Calculated properties

AlN, V_N-Y_Al, charge -1, spin 1, about Cs symmetry, nucleus: Y with 4 N at 2.20 to 2.89 Å, part of the defect and with the most spin | HSE06 (remark: the ground state is unsure) | net spin within the atom's Voronoi cell 0.491 electrons | net s-electron spin within the atom's projector augmented-wave sphere 0.008 electrons | p-orbital spin population in the atom's PAW sphere 0.137 electrons | integrated d spin density inside the atomic PAW sphere 0.362 electrons | atomic f spin population ρf (PAW sphere) 0.012 electrons
4H-SiC, Si_C-O_C, 4H polytype, charge +1, spin 1/2, on the hexagonal site of C and the quasi-cubic site of C, about Cs symmetry, nucleus: Si with 4 C at 1.88 to 1.89 Å, 2.94 Å from the atom with the most spin | PBEsol on HSE06 geometries (remark: this charge is never the stable one) | net spin within the atom's Voronoi cell 0.028 electrons
monoclinic HfO2, S_O-C_O, charge -1, spin 1/2, on the O site with 4 Hf at a mean 2.20 Å and the O site with 3 Hf at a mean 2.08 Å, about C1 symmetry, nucleus: S with 4 Hf at 2.37 to 3.02 Å, 1 C at 2.39 Å and 1 O at 2.70 Å, part of the defect, 2.39 Å from the atom with the most spin | r²SCAN on HSE06 geometries (remark: this charge is never the stable one) | net spin within the atom's Voronoi cell 0.208 electrons
GaAs, Co_Ga center, charge -1, spin 3/2, about Td symmetry, nucleus: Ga with 4 As at 2.45 to 2.46 Å, 6.92 Å from the atom with the most spin, mean of 12 alike | DD-PBE0 on HSE06 geometries | net spin within the atom's Voronoi cell 0.000 electrons
β-Si3N4 [P63/m], Ti_Si-Mg_Si, charge -1, spin 1/2, about C1 symmetry, nucleus: Ti with 4 N at 1.77 to 1.91 Å, part of the defect, 4.59 Å from the atom with the most spin | PBEsol on HSE06 geometries | net spin within the atom's Voronoi cell -0.001 electrons
zinc-blende GaP [F-43m], Si on Ga's site next to Te on P's site, charge +1, spin 1/2, about C3v symmetry, nucleus: Si with 3 P at 2.24 Å and 1 Te at 2.87 Å, part of the defect and with the most spin | HSE06 (remark: this charge is never the stable one) | net spin within the atom's Voronoi cell 0.411 electrons | net s-electron spin within the atom's projector augmented-wave sphere 0.027 electrons | p-orbital spin population in the atom's PAW sphere 0.135 electrons | integrated d spin density inside the atomic PAW sphere 0.007 electrons
InP, H_i-V_In, charge -1, spin 1/2, about Cs symmetry, nucleus: In with 4 P at 2.53 to 2.59 Å, 6.41 Å from the atom with the most spin, mean of 2 alike | HSE06 | net spin within the atom's Voronoi cell 0.006 electrons | net s-electron spin within the atom's projector augmented-wave sphere 0.002 electrons | p-orbital spin population in the atom's PAW sphere 0.005 electrons | integrated d spin density inside the atomic PAW sphere 0.001 electrons
Si2N2O [Cmc21], Cr on Si's site, charge -1, spin 3/2, about C1 symmetry, nucleus: Si with 1 O at 1.64 Å and 3 N at 1.69 to 1.74 Å, 2.99 Å from the atom with the most spin | HSE06 | net spin within the atom's Voronoi cell 0.009 electrons | net s-electron spin within the atom's projector augmented-wave sphere 0.003 electrons | p-orbital spin population in the atom's PAW sphere 0.004 electrons | integrated d spin density inside the atomic PAW sphere 0.001 electrons
cubic diamond (C), Mg_C-B_C, charge 0, spin 1/2, about Cs symmetry, nucleus: C with 4 C at 1.53 to 1.55 Å, 2.33 Å from the atom with the most spin | r²SCAN on HSE06 geometries | net spin within the atom's Voronoi cell 0.037 electrons
A-La2O3, O_i-Ge_La, charge +2, spin 1/2, about C1 symmetry, nucleus: La with 8 O at 2.31 to 3.20 Å, 2.58 Å from the atom with the most spin | HSE06 | net spin within the atom's Voronoi cell -0.002 electrons | integrated d spin density inside the atomic PAW sphere -0.002 electrons
Si, Ni_i-B_Si, charge 0, spin 1/2, about Cs symmetry, nucleus: Si with 4 Si at 2.36 to 2.40 Å and 1 Ni at 2.77 Å, 2.77 Å from the atom with the most spin | HSE06 | net spin within the atom's Voronoi cell 0.009 electrons | net s-electron spin within the atom's projector augmented-wave sphere 0.003 electrons | p-orbital spin population in the atom's PAW sphere 0.001 electrons | integrated d spin density inside the atomic PAW sphere 0.002 electrons
rutile TiO2 [P42/mnm], Co on Ti's site, charge +1, spin 1, about C1 symmetry, nucleus: Co with 6 O at 1.81 to 1.92 Å, part of the defect, 1.81 Å from the atom with the most spin | HSE06 (remark: this charge is never the stable one) | net spin within the atom's Voronoi cell 0.303 electrons | net s-electron spin within the atom's projector augmented-wave sphere -0.005 electrons | p-orbital spin population in the atom's PAW sphere -0.010 electrons | integrated d spin density inside the atomic PAW sphere 0.296 electrons
alpha-Al2O3 [R-3c], interstitial Rh, charge +1, spin 1, about S6 symmetry, nucleus: Rh with 6 O at 2.15 Å and 2 Al at 2.24 Å, part of the defect and with the most spin | HSE06 | net spin within the atom's Voronoi cell 1.511 electrons | net s-electron spin within the atom's projector augmented-wave sphere -0.001 electrons | p-orbital spin population in the atom's PAW sphere -0.006 electrons | integrated d spin density inside the atomic PAW sphere 1.527 electrons
rutile SnO2 [P42/mnm], Ag on Sn's site, charge 0, spin 1/2, about C2h symmetry, nucleus: Sn with 6 O at 2.02 to 2.07 Å, 3.74 Å from the atom with the most spin, mean of 2 alike | PBEsol on HSE06 geometries | net spin within the atom's Voronoi cell 0.002 electrons
α-quartz SiO2 [P3221], B on Si's site next to interstitial Li, charge -1, spin 1/2, about C1 symmetry, nucleus: Si with 4 O at 1.66 to 1.75 Å and 1 Li at 2.60 Å, with the most spin | HSE06 (remark: this charge is never the stable one) | net spin within the atom's Voronoi cell 0.404 electrons | net s-electron spin within the atom's projector augmented-wave sphere 0.078 electrons | p-orbital spin population in the atom's PAW sphere 0.093 electrons | integrated d spin density inside the atomic PAW sphere 0.027 electrons
ordered Hf0.5Zr0.5O2 [Pc], V_O-Ta_Hf, polar orthorhombic phase, Hf and Zr in alternate (001) planes, charge 0, spin 1/2, on the O site with 2 Hf and 2 Zr at a mean 2.19 Å, about C1 symmetry, nucleus: Hf with 7 O at 2.04 to 2.25 Å, 3.51 Å from the atom with the most spin | PBEsol on HSE06 geometries | net spin within the atom's Voronoi cell 0.004 electrons
β-Ga2O3 [C2/m], Li on Ga's site next to S on O's site, charge +1, spin 1/2, on the Ga site with 4 O at a mean 1.84 Å and the O site with 3 Ga at a mean 1.91 Å, about C1 symmetry, nucleus: Ga with 5 O at 1.93 to 2.07 Å and 1 S at 2.38 Å, 2.38 Å from the atom with the most spin | DD-PBE0 on HSE06 geometries (remark: this charge is never the stable one) | net spin within the atom's Voronoi cell -0.003 electrons
zinc-blende SiGe [F-43m], Hg on Si's site, an ordered alloy, charge 0, spin 1, about C3v symmetry, nucleus: Ge with 4 Si at 2.40 to 2.41 Å, 3.83 Å from the atom with the most spin, mean of 6 alike | r²SCAN on HSE06 geometries (remark: the ground state is unsure) | net spin within the atom's Voronoi cell 0.032 electrons
Ge, Cu_Ge center, at the measured lattice, charge -1, spin 1, about C3v symmetry, nucleus: Ge with 1 Cu at 2.35 Å and 3 Ge at 2.44 to 2.46 Å, 2.35 Å from the atom with the most spin, mean of 3 alike | PBEsol on HSE06 geometries (remark: the ground state is unsure; probably depends on the cell's size; sensitive to the k-mesh) | net spin within the atom's Voronoi cell 0.119 electrons